When Ag₃As₂Ce [P3̄m1] is calculated with DFT (PBEsol), the calculated energy gap is 0.00 eV. When Ga<sub>3</sub>Se<sub>2</sub>S [P3m1, No. 156] is calculated with DFT (LDA), the calculated energy gap is 0.85 eV. When tantalum nitride (TaN) [P6<sub>3</sub>mc, No. 186] is calculated with DFT (LDA), the calculated energy gap is 0.00 eV. As measured, TaN (ε, hexagonal, P-62m) has a band gap of 0 eV (a metal, no gap). When CdIrF<sub>6</sub> [R-3, No. 148] (on the lattice of HgIrF6) is calculated with DFT (r2SCAN), the calculated energy gap is 0.48 eV.